First-principles data

formula, symmetry, system, theory, largest displacement of a host atom [Å]
Hf2Zr2TaS10, P-3m1, "neutral H interstitial, 45-atom cell", r²SCAN+D3(BJ), 0.120
CuI3, P-1, "neutral O interstitial, 32-atom cell", r2SCAN, 0.761
tetragonal TiNb2Al2, "P4/mbm, tetragonal", "H_{i}^×, supercell size: 30 atoms", r2SCAN, 0.075
Cd3ZnS4, R3m, "neutral Zn interstitial, 32-atom cell", r2SCAN, 0.358
orthorhombic Sc3AsS2, "Immm, orthorhombic", "S_{i}^×, supercell size: 30 atoms", r2SCAN, 0.981
orthorhombic Ti3GeN, "Cmcm, orthorhombic", "N_{i}^×, supercell size: 30 atoms", r2SCAN, 0.429
monoclinic ordered Ta0.25Nb0.75As0.125P0.875, "Pm, monoclinic", "Nb_{i}^×, supercell size: 32 atoms", r2SCAN, 1.593
rhombohedral RbSbTe2, "R3m, rhombohedral", "Sb_{i}^×, supercell size: 28 atoms", PBEsol, 1.406